DFT results

formula & symmetry & case & functional & remark & result \\
\hline
Al₃PAsSb & P3m1, trigonal & - & MACE-MPA-0 (machine-learned potential) & - & wavenumber of the lowest-lying optical phonon at the Brillouin zone centre (negative if imaginary) 57.77 cm^-1 \\
Ge₅Si & Imm2, orthorhombic & +1.5% (001) biaxial strain, out-of-plane dimension fixed & LDA & - & wavenumber of the lowest-lying optical phonon at the Brillouin zone centre (negative if imaginary) 83.88 cm^-1 \\
cesium magnesium fluoride & Pm3̄m, cubic & +0.8% isotropic strain within the (001) plane & PBEsol & - & wavenumber of the lowest-lying optical phonon at the Brillouin zone centre (negative if imaginary) 148.5 cm^-1; average high-frequency dielectric constant 2.484; directionally averaged long-wavelength refractive index 1.576; optical anisotropy Δn (n_e − n_o) 0.000 \\
HfTi3Si3Ge & Pm & - & PET-OMAD-S (machine-learned potential) & - & wavenumber of the lowest-lying optical phonon at the Brillouin zone centre (negative if imaginary) 121.7 cm^-1 \\
iron(II) selenide & - & freestanding sheet, isotropic in-plane strain of +1% & PBEsol & doubtful & wavenumber of the lowest-lying optical phonon at the Brillouin zone centre (negative if imaginary) 148.5 cm^-1 \\
CuAu-I GaAlAs₂ & - & +2% (001) biaxial strain, out-of-plane dimension fixed & PBEsol & - & wavenumber of the lowest-lying optical phonon at the Brillouin zone centre (negative if imaginary) 86.29 cm^-1 \\
Cd₃Zn₃S₅Se & P3m1, trigonal & - & Stillinger-Weber (force field) & - & wavenumber of the lowest-lying optical phonon at the Brillouin zone centre (negative if imaginary) 39.91 cm^-1 \\
VTaC₂ & P2/m, monoclinic & - & MACE-MPA-0 (machine-learned potential) & - & wavenumber of the lowest-lying optical phonon at the Brillouin zone centre (negative if imaginary) 102.4 cm^-1 \\
TaGeC₂ & P6₃mc, hexagonal & - & LDA & - & wavenumber of the lowest-lying optical phonon at the Brillouin zone centre (negative if imaginary) 49.13 cm^-1 \\
CuPt-ordered In₂PAs & R3m, rhombohedral & +1% strain along [0001], no Poisson relaxation & PBEsol & - & wavenumber of the lowest-lying optical phonon at the Brillouin zone centre (negative if imaginary) 47.77 cm^-1 \\
SiGe & P3̄m1, trigonal & - & Tersoff (force field) & - & wavenumber of the lowest-lying optical phonon at the Brillouin zone centre (negative if imaginary) 60.71 cm^-1 \\
Fe₆PdPt & P4/mmm, tetragonal & - & EAM (force field) & - & wavenumber of the lowest-lying optical phonon at the Brillouin zone centre (negative if imaginary) 98.51 cm^-1 \\